The band of the Si-O stretch of O bonded to Hf and Si (mixed with the Si-O stretch of OH bonded to Si; motion of the slab's own bonds; one mode per cell) at the reacting site before the step O-H* + O-Hf(C5H5)(NMe2)2* → (O)2Hf(C5H5)(NMe2)* + HNMe2 (earlier: HfCp(NMe2)3 binds at O-H and loses NMe2 as HNMe2) on amorphous SiO<sub>2</sub> with 4.1 OH/nm² (slab model with a cell area of 1.5 nm²) was studied in r2SCAN+rVV10 (remark: not checked against measurements; one small patch, and a learned potential made the glass), where its out-of-plane IR intensity per cell equals 23 km/mol.
The band of the bend of SiH bonded to three Si (6 modes per cell) at the reacting site before the step SiHCl3(g) → SiHCl2* + Cl* (at two bonded surface atoms (bare Si and bare Si)) on Si(110) covered with hydrogen except at the reacting site (slab model with a cell area of 1.3 nm²) was studied in DFT (PBEsol) (remark: not checked against measurements), where its out-of-plane IR intensity per cell equals 2.4 km/mol.